First-principles data

compound & space group & system & functional & remark & result \\
\hline
GaMg$_{3}$Pd$_{12}$ & P4/mmm & neutral point defect N$_\text{i}$, simulation box of 32 atoms & v2-sregTM & - & density of states within about 0.4 eV of the Fermi level 0.743 states/eV per atom \\
CrRh$_{2}$Se$_{4}$ & P$\bar{1}$ & point defect Mn$_\text{Rh}$, 1-in-8 replacement & vdW-DF & - & density of states within about 0.4 eV of the Fermi level 0.441 states/eV per atom; spin polarisation near the Fermi level 2.43 %; net spin moment of the cell 4.473 μB; largest spin moment on one atom 4.091 μB \\
AgBa$_{2}$ & P31m & - & r2SCAN & - & density of states within about 0.4 eV of the Fermi level 1.090 states/eV per atom \\
Ag$_{3}$Bi$_{8}$Ca$_{4}$ & P$\bar{4}$m2 & - & BLYP & - & density of states within about 0.4 eV of the Fermi level 0.578 states/eV per atom \\
MgZrPd2 & P4/mmm & neutral Pd vacancy, 32-atom cell & PBEsol & - & density of states within about 0.4 eV of the Fermi level 0.761 states/eV per atom \\
CoPdSi$_{4}$ & R$\bar{3}$m & neutral point defect v$_\text{Co}$, simulation box of 24 atoms & r2SCAN & - & density of states within about 0.4 eV of the Fermi level 0.227 states/eV per atom \\
CoFe$_{3}$NiPt & Amm2 & - & r2SCAN & - & density of states within about 0.4 eV of the Fermi level 0.771 states/eV per atom; spin polarisation near the Fermi level -64.54 %; largest spin moment on one atom 3.005 μB \\
fluorite-type PtAl2 & Fm-3m & Ge substituting for Pt, 1 in 16 & PBEsol & - & density of states within about 0.4 eV of the Fermi level 0.366 states/eV per atom \\
Ca$_{2}$PdPtSn$_{4}$ & Amm2 & point defect Au$_\text{Pd}$, 1-in-4 replacement & vdW-DF3-opt1 & - & density of states within about 0.4 eV of the Fermi level 0.349 states/eV per atom \\
B2 MnPd & Pm-3m & Ir substituting for Pd, 1 in 16 & GAM & - & density of states within about 0.4 eV of the Fermi level 0.504 states/eV per atom; net spin moment of the cell 0.002 μB; largest spin moment on one atom 4.151 μB \\
Ti3In & Fm-3m & neutral In-on-Ti antisite (next to 4 In and 4 Ti), 32-atom cell & BEEF-vdW & - & density of states within about 0.4 eV of the Fermi level 1.248 states/eV per atom; spin polarisation near the Fermi level -12.13 %; largest spin moment on one atom 1.101 μB \\
AlCuIrMg & F$\bar{4}$3m & point defect Ni$_\text{Ir}$, 1-in-8 replacement & r2SCAN & doubtful & density of states within about 0.4 eV of the Fermi level 0.361 states/eV per atom \\